First-principles data

compound; space group; system; functional; remark; result
hydrogen-containing amorphous carbon (36 at.% H, cell formula C96H54); -; one Cl2 molecule, lowest-energy interstitial site of one cell, centre 1.5 Å from the nearest pristine host atom, shortest contact with the host Cl···H 2.18 Å; r2SCAN on r2SCAN+rVV10 geometries; "not checked against measurements; the glass is a bond-switching model; for the intact gas, which may also react with the glass"; solution energy (relative to the free gas, negative if bound) 2.03 eV
amorphous SiO2; -; one H2O molecule, at one cell's lowest site, centred 2.94 Å from the nearest atom of the undisturbed glass, closest contact H to O 2.23 Å; r2SCAN on r2SCAN+rVV10 geometries; "not checked against measurements; a learned potential made the glass"; solution energy (relative to the free gas, negative if bound) -0.40 eV
scandium trialuminide; Pm-3m; silver-for-scandium substitution (AgSc), Δμ_i ≤ 0 and vacancy E_f ≥ 0 as the only bounds on the rich limits, no limits from other compounds; PBEsol on r2SCAN geometries; not checked against measurements; "E_sol(Ag), Al-rich, μ_Ag = E_bulk(Ag) 0.88 eV; E_sol(Ag), Sc-rich, μ_Ag = E_bulk(Ag) 2.77 eV"
purple plague; Fm-3m; hydrogen trapped by the gold vacancy, H neighboring 4 Al, incl. Au vacancy formation, μ_H from H2(g), μ_Au from pure Au; r2SCAN meta-GGA; not checked against measurements; "solution energy without ZPE correction 3.20 eV; heat of solution with zero-point correction 3.16 eV"
amorphous SiOCN network in which 11% of the atoms are hydrogen (simulation cell Si40O40N18C10H14); -; one NH3 molecule, lowest-energy interstitial site of one cell, centre 2.33 Å from the nearest pristine host atom, shortest contact with the host N···Si 2.01 Å; PBE0-D3(BJ) on r2SCAN+rVV10 geometries; "not checked against measurements; the glass is a bond-switching model"; solution energy (relative to the free gas, negative if bound) -0.89 eV
an extra Mo atom in phosphosilicate glass with one P to eight Si; -; charge +3, Fermi level at mid-gap, mean over cells' lowest sites; DD-PBE0 on r2SCAN geometries; "not checked against measurements; the glass is a bond-switching model"; incorporation energy relative to an isolated Mo atom -0.43 eV
organosilicate glass (SiCOH) with CH3/Si = 1/3 (Si30C10O55H30 model); -; one triplet O2 molecule, lowest-energy interstitial site of one cell, centre 2.65 Å from the nearest pristine host atom, shortest contact with the host O···H 2.66 Å; PBE0-D3(BJ) on r2SCAN+rVV10 geometries; "not checked against measurements; the glass is a bond-switching model; the search can miss sites where the gas takes an electron or reacts"; solution energy (relative to the free gas, negative if bound) -0.16 eV
CuAl2; I4/mcm; Pd on Al's site; PBEsol on r2SCAN geometries; not checked against measurements; Pd impurity formation energy, referenced to bulk Pd and bulk Al -0.56 eV